{"compound": "Br2 H2 I3 In1", "space_group": "P1", "method": "rVV10", "remark": "doubtful", "directional harmonic mean hole mass ⟨1/mh*⟩⁻¹ [m_e]": 1.877}
{"compound": "NaLiSe", "space_group": "F-43m", "method": "PBEsol", "directional harmonic mean hole mass ⟨1/mh*⟩⁻¹ [m_e]": 0.677, "shear modulus (VRH average) [GPa]": 13.29, "Hill Young's modulus EH [GPa]": 34.68, "elastic stiffness coefficient c11 [GPa]": 54.46, "elastic stiffness coefficient c12 [GPa]": 17.19}
{"compound": "Ba1 Mg1 N12", "space_group": "F222", "method": "r2SCAN", "remark": "doubtful", "directional harmonic mean hole mass ⟨1/mh*⟩⁻¹ [m_e]": 2.053}
{"compound": "Zn6HgS6Se", "space_group": "R3m", "method": "LDA", "directional harmonic mean hole mass ⟨1/mh*⟩⁻¹ [m_e]": 0.361}
{"compound": "Pb4 S1 Se2 Te1", "space_group": "P4/mmm", "method": "r2SCAN", "directional harmonic mean hole mass ⟨1/mh*⟩⁻¹ [m_e]": 0.144}
{"compound": "SrSiO₃ (strontium metasilicate)", "space_group": "P2₁2₁2₁", "method": "r2SCAN", "remark": "doubtful", "directional harmonic mean hole mass ⟨1/mh*⟩⁻¹ [m_e]": 3.999}
{"compound": "CsLi2AsBr6", "space_group": "R-3", "method": "r2SCAN+D3(BJ)", "remark": "doubtful", "directional harmonic mean hole mass ⟨1/mh*⟩⁻¹ [m_e]": 2.454}
{"compound": "CsRbSbF5", "space_group": "Amm2", "method": "LDA", "remark": "doubtful", "directional harmonic mean hole mass ⟨1/mh*⟩⁻¹ [m_e]": 8.123}